Simulation summary

the gas-phase dissociation InMe2(NCO)⁻ → InMe(NCO) + CH3⁻
functional: ωB97M-V//ωB97X-D3(BJ)
remark: not checked against measurements
dissociation energy at 0 K: 3.63 eV

the first transition state in the aqueous cleavage of the Si-O bond of SiH3-OH by H3PO4, 3 further explicit waters, etchant at 1 mol/L, associative path; at this point: Si-O forms and 2 H transfers
functional: B3LYP-D4/C-PCM
Si–O(leaving group) distance: 1.793 Å
unsigned wavenumber of the imaginary mode: 407 cm⁻¹
bond-forming Si–O distance: 2.050 Å
bond angle between the attacking and departing groups: 174 degrees

the Ir-rich antiphase boundary on (1 1 1) with displacement vector 1/2[1 -1 1] in CsCl-type IrAl
functional: LAK + Landauer transport
remark: the same calculation in r2SCAN missed its lab check on pure metals' clean boundaries; may not be converged
RA: 6.26 fΩ m²
average reflection probability R: 63.9 %
ballistic Landauer conductance per unit area: 0.1021 ×10¹⁵ S/m²

amorphous HfO$_2$ with 6.7 F per nm², with adsorbed CO, molecular adsorption, coverage 0.84 nm⁻²
functional: RPBE-D3//r2SCAN+rVV10
remark: not checked against measurements; one small patch, and a learned potential made the glass; the surface is metastable, as it has a lower form
adsorption energy E$_{ads}$ (negative = exothermic): -0.47 eV

amorphous InGaZnO4 (cooled at 3 K/ps), Ga atom (bonded to 5 O; 2.29 Å from the defect) at an O vacancy holding one H (charge +1; as H on metal; the missing O was bonded to 2 Ga and 2 Zn; nearest metals Zn at 1.6 Å, Zn at 2.2 Å, Ga at 2.3 Å, Ga at 2.6 Å and Ga at 3.5 Å)
functional: HSE06 on r2SCAN geometries
remark: such values missed their lab check; a learned potential made the glass
⁷¹Ga quadrupolar coupling constant C_Q: -15.1 MHz

Al$_2$O$_3$ (R$\bar{3}$c, No. 167), corundum phase, [2$\bar{1}$$\bar{1}$0] compression, transverse and shear stresses relaxed
functional: DFT (r2SCAN)
tensile modulus at low strain: 434 GPa

bixbyite In$_2$O$_3$, In-site Mg (Mg$_\text{In}$), charge 0, spin 1/2, on the In site with 6 O at a mean 2.19 Å, about C2 symmetry, nucleus: In with 6 O at 2.17 to 2.23 Å, 4.74 Å from the atom with the most spin, mean of 2 alike
functional: DD-PBE0 on HSE06 geometries
remark: a lower, rearranged state exists; the isotropic part lacks core polarization
isotropic hyperfine coupling constant a$_{iso}$ for ¹¹⁵In: -9.45 MHz
axial hyperfine parameter b for indium-115 (with A∥ = a + 2b): 0.27 MHz

W(110) (clean surface), reaction C2H5S* → C2H5* + S* at a full inhibitor layer of ethanethiol (bound by EtSH → C2H5S* + ½ H2; 6.1 per nm²), cell footprint 1.48 nm²
functional: transition-state theory on optB88-vdW//r2SCAN+rVV10
remark: r2SCAN+rVV10 missed its lab check on layers' densities and losses; other bonds change too
Arrhenius activation energy of the forward reaction at 250 °C: 0.62 eV
log10 of the first-order rate constant of the forward reaction in s⁻¹ at 250 °C: 7.1
log10 of the forward rate per site in s⁻¹ at 250 °C, ignoring the reverse reaction: 7.1